Computed values

Crystal	Symmetry	Theory	Result
Co3GaN	Pm-3m	r2SCAN	cobalt site moment 1.05 Bohr magnetons; gallium site moment -0.04 Bohr magnetons; nitrogen site moment 0.15 Bohr magnetons
MnIr4CuGa2	P4/mmm	r2SCAN	Mn 3d contribution to N(EF) in states per eV per Mn atom 0.44; Ir 5d contribution to N(EF) in states per eV per Ir atom 0.56; Cu 3d contribution to N(EF) in states per eV per Cu atom 0.31; Ga 4s contribution to N(EF) in states per eV per Ga atom 0.018; Ga 4p contribution to N(EF) in states per eV per Ga atom 0.11